DFT results

r2SCAN run on amorphous form of InGaZnO4, In atom (bonded to 5 O; to 6 O without the defect; 2.35 Å from the defect) at an O vacancy (charge 0; the missing O was bonded to 2 In, 1 Ga and 1 Zn; nearest metals In at 2.1 Å, Zn at 2.2 Å, In at 2.3 Å, Ga at 2.4 Å and Zn at 3.3 Å) (remark: such values missed their lab check, which had only other elements; a learned potential made the glass) finished: ¹¹⁵In nuclear quadrupole coupling constant (C_Q) = 186 MHz, quadrupole asymmetry parameter η = 0.50